| Formula | Space group | System | Method | Remark | Result |
|---|---|---|---|---|---|
| SnHf₃O₈ | No. 15 | - | HSE06 | - | calculated band-gap energy 5.81 eV |
| Sc₂₃SbTe₁₂S₂₄ | No. 25 | - | HSEsol | - | formation energy from the elements -1.84 eV/atom |
| LiPtSc6I12 | R-3 | (4-3-11) surface | r²SCAN+rVV10 | may be polar | specific surface energy 0.30 J/m² |
| ZnCu₂La₂SrTe₃Se₃ | No. 8 | - | an optimally tuned hybrid (PBE-based, with a spin-orbit correction) | - | offset of the lowest direct gap above the band gap, calculated with the optimally tuned hybrid 0.50 eV |
| ReCuNaCl₆ | No. 4 | (101)-oriented surface, slab: large | the study of adsorption in HSE06 (starting from r²SCAN+rVV10's structures) | - | CO adsorption energy (HSE06) -0.64 eV |
| W₂CrN₃ | No. 63 | (023)-oriented surface | r2SCAN | perhaps lowered by a distortion | specific surface energy 1.91 J/m² |
| Na₅IO₆ | No. 12 | - | HSE06 | - | calculated band-gap energy 3.98 eV |
| GaCsSe₂ | No. 12 | - | r²SCAN+rVV10 | - | hole effective mass in the lightest direction 1.10 mₑ; largest principal effective mass of holes 3.43 mₑ; depth of the highest opposite-spin valence state below the valence band maximum 0.00 eV; energy separation between the highest and second-highest valence bands at the VBM k-point 0.27 eV |